Simulation summary

According to PET-OMat-S (machine-learned potential), magnesium gallium germanide (MgGa2Ge) (#123) (remark: doubtful: it relaxed to a cell whose proportions differ from the given one's by over 8%) has a volume of 19.0 Å³/atom. At the SOGGA level, tantalum tungsten titanium carbide (TaWTi2C4) (#156) shows a volume of 10.6 Å³/atom. At the rev-vdW-DF2 level, Mo2TiSi3 (Amm2) shows a volume of 14.3 Å³/atom. According to rMS-RPBEl, W3Cr intermetallic (#223) has a volume of 14.9 Å³/atom.